DFT results

Tl$_2$SeS [P4/mbm], temperature: 300, bands: hse06, carriers: electrons, doping: 19 by AMSET without the carriers' screening of phonons (r2SCAN's bands fitted to HSE06's, with spin-orbit coupling) -> n-type carrier mobility at 300 K computed with AMSET 60 cm²/Vs, AMSET electron mobility along the second-best axis at 300 K 51 cm²/Vs, Fröhlich scattering fraction for electrons in the impurity-free crystal at 300 K 100 %, 1/τ$_{POP}$ (electrons, pure crystal, 300 K) 105.3 per ps, μ$_e$ (n = 10¹⁹ cm⁻³, 300 K, AMSET) 54 cm²/Vs, n-type electrical conductivity from AMSET at a carrier density of 10¹⁹ cm⁻³ and T = 300 K 87 S/cm
iron diarsenide (FeAs$_2$) [Pnnm] by AMSET without the carriers' screening of phonons (r2SCAN's bands fitted to HSE06's, with spin-orbit coupling) -> n-type carrier mobility at 300 K computed with AMSET 88 cm²/Vs, maximum n-type power factor at 300 K (AMSET) 23.1 μW/(cm K²), thermoelectric power from AMSET for 10¹⁹ electrons/cm³ at 300 K -351 uV/K, ZT at optimal n-type doping (T = 300 K, assumed κ$_L$) 0.51, AMSET electron mobility along the second-best axis at 300 K 85 cm²/Vs, 1/τ$_{POP}$ (electrons, pure crystal, 300 K) 17.3 per ps
HgTe$_6$ [C2] by AMSET without the carriers' screening of phonons (r2SCAN's bands fitted to HSE06's, with spin-orbit coupling) -> n-type carrier mobility at 300 K computed with AMSET 58 cm²/Vs, maximum n-type power factor at 300 K (AMSET) 16.8 μW/(cm K²), thermoelectric power from AMSET for 10¹⁹ electrons/cm³ at 300 K -273 uV/K, ZT at optimal n-type doping (T = 300 K, assumed κ$_L$) 0.29, AMSET electron mobility along the second-best axis at 300 K 72 cm²/Vs, 1/τ$_{POP}$ (electrons, pure crystal, 300 K) 34.4 per ps
Cu2BeGeTe4 [I-4] by AMSET without the carriers' screening of phonons (r2SCAN's bands fitted to HSE06's, with spin-orbit coupling) -> n-type carrier mobility at 300 K computed with AMSET 861 cm²/Vs, thermoelectric power from AMSET for 10¹⁹ electrons/cm³ at 300 K -244 uV/K, AMSET electron mobility along the second-best axis at 300 K 823 cm²/Vs, 1/τ$_{POP}$ (electrons, pure crystal, 300 K) 5.3 per ps, Fröhlich scattering fraction for electrons in the impurity-free crystal at 300 K 80 %, n-type electrical conductivity from AMSET at a carrier density of 10¹⁹ cm⁻³ and T = 300 K 505 S/cm